Calculated properties

[MACE-MPA-0+D3(BJ) (machine-learned potential)] As2Si3O9 (P63/m): bulk modulus = 36 GPa
[CHGNet 0.3.0 (machine-learned potential)] wurtzite MgO (P63mc), on the lattice of ZnO: bulk modulus = 89 GPa [observed: unstrained MgO (periclase, Fm-3m): bulk modulus 163 GPa (adiabatic)]
[PET-MAD-S 1.6 (machine-learned potential)] ordered Mg0.5Cd0.5Se (#166): bulk modulus = 65 GPa
[MACE-MPA-0+D3(BJ) (machine-learned potential)] GaVO4 (Cmmm): bulk modulus = 190 GPa
[GFN1-xTB (tight binding)] ordered In0.75Al0.25P (#156): bulk modulus = 68 GPa
[rigid-ion Morse (force field)] BaCaTi2O6 (Imm2) (remark: doubtful): bulk modulus = 168 GPa
[MACE-MPA-0 (machine-learned potential)] AgAlTe2 (R3m): bulk modulus = 35 GPa
[DFT (PBEsol)] PtSi (Pm-3m): bulk modulus = 206 GPa
[PET-OMat-S (machine-learned potential)] SiSb (#225): bulk modulus = 69 GPa
[MACE-MPA-0 (machine-learned potential)] HoIr2Sn2 (I4/mmm): bulk modulus = 133 GPa
[SevenNet-l3i5 (machine-learned potential)] Sn4ZrGe3 (#156): bulk modulus = 55 GPa
[MACE-MPA-0+D3(BJ) (machine-learned potential)] KSbS2 (#166): bulk modulus = 43 GPa
[PET-OMAD-S (machine-learned potential)] ZrSn2PtTe8 (#12): bulk modulus = 28 GPa
[PET-OMat-S (machine-learned potential)] MoSeO4 (Cmmm) (remark: not the ground state): bulk modulus = 176 GPa
[PET-OMat-S (machine-learned potential)] Ni6SiGe2 (#174): bulk modulus = 175 GPa
[MACE-MPA-0 (machine-learned potential)] SnGe7 (P-43m), on the lattice of SnSi7: bulk modulus = 110 GPa